Simulation summary

When a C atom (in C8H25HfN4; bonded to 3 H and N; one of 8 alike) of reacted Hf(NMe2)4 (turned into C8H25HfN4 (with H from the slab, on N and O)) on aminated m-HfO2(001) (3.8 μ-NH2 nm⁻², 3.8 μ-OH nm⁻²) (adsorbate coverage of 0.95 per nm²) is calculated with PBEsol ΔSCF on r²SCAN+rVV10 geometries (remark: its lab check passed, but had no case like this; the surface is metastable, as it has a lower form; other products may be lower), the C 1s core-level binding energy (CLBE, from the surface's pre-adsorption vacuum level, aligned to one measured peak) is 289.54 eV.